First-principles data

| Crystal | Symmetry | System | Method | Remark | Result |
|---|---|---|---|---|---|
| amorphous In-Ga-Zn-O (In:Ga:Zn = 2:1:2) | - | O atom (neighbours Zn at 1.92 Å (which has 5 O), In at 2.01 Å (4 O), In at 2.02 Å (5 O); 3.02 Å from the defect) at an O vacancy (charge +1; the missing O was bonded to 2 In and 1 Zn; nearest metals In at 2.0 Å, In at 2.1 Å, Zn at 2.3 Å, Zn at 2.9 Å and Ga at 3.6 Å) | LAK on r2SCAN geometries | not checked against measurements; a learned potential made the glass; it may ionize in a larger cell; this form is never the stable one in HSE06 | ¹⁷O Fermi contact term -40.9 MHz; ¹⁷O hyperfine principal value (smallest in magnitude) -33.5 MHz; intermediate-magnitude ¹⁷O A-tensor principal component -34.0 MHz; principal ¹⁷O hyperfine coupling constant of largest magnitude -55.1 MHz |
| underdense amorphous InGaZnO4 of density 4.75 g/cm³ | - | O atom (of a hydroxyl; neighbours Ga at 1.82 Å (which has 4 O), In at 2.24 Å (6 O); H at 1.006 Å; 1.01 Å from the defect) at interstitial H (charge -1; as a hydroxyl; nearest metals Ga at 2.4 Å, In at 2.5 Å, In at 2.6 Å, In at 2.8 Å and Ga at 3.0 Å) | LAK ΔSCF on r2SCAN geometries | a learned potential made the glass; it may ionize in a larger cell; metals trap two of the electrons, and in HSE06 such forms are almost never as stable as charge +1; without the cell's charged background, about 0.2 eV higher per unit of positive charge | O 1s BE shift vs. mean O BE of the defect-free film 0.94 eV |
| H2O2 + GeH2(SiH3)2 → H2O + GeH(OH)(SiH3)2 (in water) | - | undissociated species, c = 1 mol/L, pure H2O as implicit solvent only | PBE0-D3(BJ)/SMD//B3LYP-D4 | checked against only a few measurements | ΔG of reaction (25 °C) -341.7 kJ/mol |
| bare TiN(100) surface | - | reaction Mo(NMe2)4 → C8H23MoN4* + H* (by C-H scission, on the surface's metal atoms; Mo(NMe2)4 = tetrakis(dimethylamido)molybdenum) at a full inhibitor layer of butanethiol (bound by BuSH → C4H9S* + ½ H2; 5.6 per nm²), less one molecule per cell,, 1.78 nm² supercell | rev-vdW-DF2//r2SCAN+rVV10 | not checked against measurements; from a constrained structure, not a true saddle; the inhibitors move aside, over an unknown barrier; the reference layer relaxed to a lower form | apparent barrier (transition state vs. separated reactants) 3.50 eV; inhibitor-induced shift in transition-state energy (inhibited minus uninhibited surface, each at its best site) 5.94 eV |
| cadmium telluride (CdTe) | F-43m, no. 216 | coherent (111) twin boundary, rotation twin, +3% strain along the plane normal (tension positive), mechanical work at that constant stress taken into account | r²SCAN | - | expansion normal to the fault plane 0.007 angstrom; electron potential-energy step across the fault, towards the cation face 0.006 eV |
| amorphous In-Ga oxide (In:Ga = 3:1) | - | O vacancy holding one H (charge 0; as H on metal; the missing O was bonded to 4 In; nearest metals In at 1.9 Å, In at 2.0 Å, In at 2.4 Å, In at 3.8 Å and In at 3.8 Å) | r²SCAN | not checked against measurements; a learned potential made the glass; it may ionize in a larger cell; this form is never the stable one in HSE06 | rms width of the whole ESR spectrum from In, Ga and H hyperfine coupling 408.7 mT; standard deviation of the full EPR spectrum due to In, Ga and H hyperfine splittings excluding the largest-contributing nucleus 64.0 mT; participation ratio (PR) of the spin density as a fraction of a roughly 180-atom cell 0.061 |
| I⁻ production by DEA to gas-phase SiFI2 with SiFI as the neutral fragment | - | - | PBE0-D3(BJ)//ωB97X-D3(BJ) | not checked against measurements | thermodynamic threshold energy at 0 K -1.34 eV |
| single Bi atom on free-standing ML 1H-TaS2 with one empty S column | - | - | r2SCAN+rVV10 on rev-vdW-DF2 geometries | not checked against measurements; noisy, as this method makes the sheet falsely magnetic | through-plane migration barrier across the sheet from the landing site 1.84 eV |
| gaseous Ir(EtCp)(C2H4)2 | - | name: (ethylcyclopentadienyl)bis(ethylene)iridium | B2GP-PLYP-D3(BJ)//ωB97X-D3(BJ) | not checked against measurements; the ion is at best metastable | EA (adiabatic) -0.57 eV; vertical detachment energy (VDE) of the anion 0.32 eV |
| gaseous Ru(CO)4(PH3) | - | name: tetracarbonyl(phosphine)ruthenium | B2GP-PLYP-D3(BJ)//ωB97X-D3(BJ) | not checked against measurements; the ion is at best metastable | EA (adiabatic) 0.43 eV; vertical detachment energy (VDE) of the anion 1.65 eV |
| gas-phase reaction AlCl2(OEt) → AlHCl2 + MeCHO | - | - | PBE0-D3(BJ) | - | magnitude of the imaginary frequency at the transition state 289 cm^-1; RTS(C-H) for bond breaking 2.042 angstrom; RTS(Al-O) for bond breaking 1.883 angstrom; length of the incipient Al-H bond at the first-order saddle point 1.637 angstrom |
| wurtzite GaN | P63mc | Ti on Ga's site, net spin 0 μB at charge +1 and 1 μB at charge 0 | HISS | such values missed their lab check | vertical PL energy, conduction band electron captured by the defect at q = +1 0.29 eV; vertical absorption energy for exciting an electron from the defect at charge 0 to the conduction band 1.92 eV; vertical optical emission energy, defect to valence band, charge 0 before capture 2.14 eV; E_abs for hole photoemission to the valence band from q = +1 (vertical) 3.77 eV |
| gas-phase dissociative ionization e⁻ + SiF3(NHMe) → SiF2(NHMe) + F⁺ + 2 e⁻ | - | - | ωB97M-V//ωB97X-D3(BJ) | not checked against measurements | thermodynamic threshold energy at 0 K 24.46 eV |
| the reaction Ti(N(CH3)2)2Cl2* + Al(CH3)3* → Ti(N(CH3)2)2Cl* + Al(CH3)3Cl* on Al-terminated γ-TiAl(110) | - | - | r2SCAN+rVV10//rev-vdW-DF2 | this method puts whole depositions too far uphill; the slab's lower magnetic state isn't used | reaction energy at infinite separation of the adsorbed species 0.60 eV |
| hydroxylated bixbyite Y2O3(111) substrate with 3.1 × 10¹⁴ bridging OH groups/cm² | - | surface Y atom (bonded to 6 O; 1.6 Å below the surface's top heavy atom; one of 13 alike) | PBEsol ΔSCF on r2SCAN+rVV10 geometries | its lab check passed, but had no case like this; less sure for a transition metal in a compound | Y 3d5/2 CLS relative to the substrate component 0.37 eV |
| 4H-silicon carbide | P63mc, no. 186 | P replacing Si neighboring F replacing C, energetically preferred configuration in each charge state | HSE06 | it may have changed its form; not checked against measurements | CTL (+1/0) referenced to the valence band edge, -2% in-plane biaxial strain on (001) 1.970 eV; CTL (+1/0) referenced to the valence band edge, +2% in-plane biaxial strain on (001) 2.175 eV; thermodynamic transition level (+1/0) relative to the valence band maximum, uniaxial stress along [100] giving -1% strain, energetically preferred orientation 2.171 eV |
| nitrided SiO2 layer on (11-20)-oriented 4H-SiC | - | Si atom (bonded to 4 C at 1.88 to 1.90 Å; 6.8 Å into the 4H-SiC from the interface) in a stack | PBEsol ΔSCF on HSE06 geometries | atoms' shifts narrowly missed their lab check; one small model of the interface; the frozen core made Si's shifts 12% too large in test molecules | Si 2p binding energy shift relative to the average inside the 4H-SiC -0.01 eV; Si 2p binding energy shift due to initial-state effects, relative to the average inside the 4H-SiC -0.01 eV; final-state part of the Si 2p CLS (vs. 4H-SiC interior mean) 0.00 eV |
| hydroxylated α-cristobalite SiO2(101) (single silanols, 4.9 OH/nm²) | - | F atom (bonded to Ta; F-Ta 1.84 Å) of intact adsorbed TaF5, θ = 0.61 nm⁻² | r2SCAN+rVV10 | - | perpendicular height above the outermost heavy atom of the adsorbate-free substrate 3.8 angstrom |
| interstitial hydrogen in amorphous In2O3 | - | arithmetic mean over O sites with 3-fold coordination by In | r²SCAN | a learned potential made the glass; not checked against measurements | energy relative to the mean O site, charge state +1 -0.30 eV |
| amorphous In-Ga-Zn oxide (In:Ga:Zn = 3:1:1) | - | O atom (bonded to 2 In, 1 Ga and 1 Zn; 3.90 Å from the defect) at interstitial H (charge -1; as a hydroxyl; nearest metals Zn at 2.5 Å, Ga at 2.5 Å, Zn at 2.5 Å, In at 2.6 Å and In at 2.8 Å) | LAK on r2SCAN geometries | such values missed their lab check; a learned potential made the glass; it may ionize in a larger cell; metals trap two of the electrons, and in HSE06 such forms are almost never as stable as charge +1; includes a lasting rearrangement of the glass | ¹⁷O quadrupole coupling C_Q (eQV_zz/h) -1.93 MHz |
| Si(100)-(2×1) with coadsorbed NH2 and H (one pair per dimer, all NH2 along one edge of the dimer row) | - | band of the rock of NH2 bonded to Si (the higher in wavenumber of 2 such; one mode per cell) at the reacting site after the step N-H* + MoO2Cl2 → N-MoO2Cl* + HCl, cell area 1.2 nm² | rev-vdW-DF2 | not checked against measurements; the product may have lower forms | IIR per cell (E ⊥ surface) 0.1 km/mol |
| aqueous equilibrium [TeO(OH)5]⁻ + C2H2O4 ⇌ [TeO(C2O4)(OH)3]⁻ + 2 H2O | - | ligand, in any protonation state: oxalate | r2SCAN-D4/SMD//B3LYP-D4 with 12 explicit outer waters | not checked against measurements, and ωB97M-V/SMD's mean absolute error on binding constants is 1.8 log units | log K at 25 °C 1.9 |
| Si-Sn oxidation reaction of SiH3-SnH3 (a molecular model of SiGeSn) with aqueous peroxyacetic acid | - | single-step oxidation in 1 M etchant, 3 extra water molecules treated explicitly | ωB97M-V/SMD//B3LYP-D4 | this method missed its lab check | electronic energy of the entrance-channel complex relative to the separated-reactant asymptote -26.0 kJ/mol; electronic energy of the transition state relative to the separated reactants (Si-O forms, Sn-O forms, Si-Sn breaks, O-O breaks and 2 H transfers) 55.5 kJ/mol; product complex (PC) electronic energy relative to infinitely separated reactants -463.8 kJ/mol |
| gaseous SnFI2⁺ | - | singlet, cation of: fluorodiiodotin | ωB97X-D3(BJ) | - | harmonic frequency 1 of 6 (lowest to highest) 56 cm^-1; harmonic frequency 2 of 6 (lowest to highest) 96 cm^-1; harmonic frequency 3 of 6 (lowest to highest) 134 cm^-1; harmonic frequency 4 of 6 (lowest to highest) 208 cm^-1; harmonic frequency 5 of 6 (lowest to highest) 309 cm^-1; harmonic frequency 6 of 6 (lowest to highest) 693 cm^-1 |
| electron-impact fragmentation of GaH2(PH3) gas into the cation GaH(PH3)⁺ and the atomic anion H⁻ | - | - | CCSD(T)//ωB97X-D3(BJ) | not checked against measurements | thermodynamic threshold energy at 0 K 8.56 eV |
| rhodium (Rh) | Fm-3m, no. 225 | nitrogen atoms inserted at random interstitial positions, defect-to-lattice-site ratio 2.9:100, frozen ions, orientationally averaged | LDA + Kubo-Greenwood on PBEsol geometries | not checked against measurements | ρ0 7.0 μΩ·cm; residual resistivity per unit defect concentration 2.4 μΩ cm per % of sites |
| unpassivated, adsorbate-free Ge(001) surface, 2×1 | - | reaction SiH4(g) → SiH3* + H* (dissociative adsorption; SiH3 goes to the Sn atom and H to the Ge atom) at neighbouring atoms of two dimers in one row (bare Ge and bare Sn), 2.56 nm² surface cell | transition-state theory on RPBE//r2SCAN+rVV10 | r2SCAN+rVV10 missed its lab check on barriers | lg(r/s⁻¹) per free surface site, gas → TS, 1 Torr, 300 °C -4.7; lg(r/s⁻¹) per free surface site, gas → TS, 1 Torr, 400 °C -3.6; lg(r/s⁻¹) per free surface site, gas → TS, 1 Torr, 500 °C -2.7 |
| gaseous MoCl4(PMe3)2⁻ | - | anion of: tetrachlorobis(trimethylphosphine)molybdenum | ωB97M-V//ωB97X-D3(BJ) | - | spin multiplicity of the ground state 4 |
| the reaction Mo(EtCp)* → Mo(cyclo[C(CH2CH2)CHCHCHCH])* + H* on Mo(110) | - | - | harmonic transition-state theory on rev-vdW-DF2 | this method missed its lab check on barriers | log10 of the rate constant of the forward reaction in s⁻¹ at 200 °C 6.6; log10 of the rate constant of the forward reaction in s⁻¹ at 300 °C 7.6; log10 of the rate constant of the forward reaction in s⁻¹ at 400 °C 8.4; log10 of the reverse rate constant in s⁻¹ at 300 °C, per site at unit coverages 3.0 |
| two MnP-type NiSi(010) electrodes joined by 12.3 F atoms per nm² | - | lower layer first, close-packed rows parallel | PBEsol | the same calculation in r2SCAN missed its lab check; an idealized interface; a small or negative work is unsure | W_sep at the weakest cut 0.14 J m-2 |
| gallium arsenide (GaAs) | F-43m, no. 216 | ordered substitutional alloy with Sb occupying 1/4 of the As sites, P-43m Ga4As3Sb cell, zero net charge, [111] tensile loading, transverse and shear stresses relaxed | r²SCAN | - | transverse strain perpendicular to the loading direction and to [1-10] at 15% tensile strain -1.4 %; transverse strain perpendicular to the loading direction and to [1-10] at 16.2% tensile strain -1.4 %; transverse strain perpendicular to the loading direction and to [1-10] at 17.5% tensile strain -1.3 % |
| disilicon dinitride oxide (Si2N2O) | Cmc21, no. 36 | silicon–oxygen divacancy, charge -3, spin 1/2, about C1 symmetry, nucleus: N with 3 Si at 1.72 to 1.74 Å, 1.74 Å from the atom with the most spin | HSE06 | - | p-orbital spin population in the atom's PAW sphere 0.039 electrons |